First-principles data

Calculations on a Mg-for-Zr substitution in monoclinic ZrO2 (charge -1, spin 1/2, about C1 symmetry, nucleus: Zr with 7 O at 2.05 to 2.25 Å, 2.25 Å from the atom with the most spin) with DD-PBE0 on HSE06 geometries (remark: this charge is never the stable one; the isotropic part is numerically unsure by about 3 MHz; the isotropic part lacks core polarization) yield an isotropic ⁹¹Zr HFCC of 9.25 MHz.